DFT results

AlO6Sb2Sc (space group R3m) by DFT-LDA => electron band mass 0.45 m₀
Br4LiNa3 (space group Pm-3m) by GGA-PBEsol => electron band mass 0.31 m₀
AlIn4Sb5 (space group I-4) by r2SCAN meta-GGA => electron band mass 0.03 m₀
C4HgMgN4S4 (space group I-4) by r2SCAN meta-GGA => electron band mass 2.03 m₀
AlCl6Sc (space group C2) by TASK (remark: doubtful) => electron band mass 5.30 m₀
As2Cs2LiNa3 (space group Pm) by GGA-PBEsol (remark: doubtful: the gap is so narrow that the bands may be inverted) => electron band mass 0.11 m₀
KPS2 (space group P-3m1) by GGA-PBEsol => electron band mass 0.21 m₀
PbAl2ZrO6 (space group P-3m1) by r2SCAN meta-GGA => electron band mass 1.56 m₀